First-principles data

## silanol-terminated SiO₂ (α-cristobalite, (101) face) with 4.9 single ≡Si–OH sites per nm², surface O atom (bonded to Si, and to Si of the adsorbate; 0.1 Å above the adsorbate-free surface's top heavy atom) beside the adsorbed product of the step O-SiMe2(NMe2)* + H2O → O-SiMe2(OH)* + HNMe2 (earlier: SiMe2(NMe2)2 binds at O-H and loses NMe2 as HNMe2), coverage 0.61 per nm²
r2SCAN ΔSCF on r2SCAN+rVV10 geometries results
remark: its lab check passed, but had no case like this; the product may have lower forms
O 1s core ionization energy (relative to the vacuum level of the surface with no adsorbate, calibrated using one experimental peak): 537.62 eV
oxygen 1s core-electron binding energy shift (ΔCEBE) from the same level in the substrate: -0.35 eV
initial-state O 1s chemical shift referenced to the substrate signal: -0.39 eV
screening component of the substrate-referenced oxygen 1s binding-energy shift: 0.04 eV

## HfO₂(-111) (monoclinic, hydroxylated, 2.3 terminal OH nm⁻² + 2.3 bridging OH nm⁻²), O atom (bonded to C) of intact adsorbed tricarbonyl(1,3-cyclohexadiene)ruthenium, coverage 0.76 per nm²
r2SCAN ΔSCF on r2SCAN+rVV10 geometries results
remark: its lab check passed, but had no case like this
O 1s core ionization energy (relative to the vacuum level of the surface with no adsorbate, calibrated using one experimental peak): 539.10 eV
oxygen 1s core-electron binding energy shift (ΔCEBE) from the same level in the substrate: 3.89 eV
initial-state O 1s chemical shift referenced to the substrate signal: 3.00 eV
screening component of the substrate-referenced oxygen 1s binding-energy shift: 0.89 eV

## am-Al₂O₃ with a surface OH concentration of 7.2 per nm², O atom (bonded to S, and to Al of the surface) of intact adsorbed MeSO3H, coverage 0.90 per nm²
HSE06 ΔSCF on r2SCAN+rVV10 geometries results
remark: its lab check passed, but had no case like this; one small patch, and a learned potential made the glass; the surface is metastable, as it has a lower form; at best metastable, as a reacted form is lower
O 1s core ionization energy (relative to the vacuum level of the surface with no adsorbate, calibrated using one experimental peak): 538.16 eV
oxygen 1s core-electron binding energy shift (ΔCEBE) from the same level in the substrate: 2.17 eV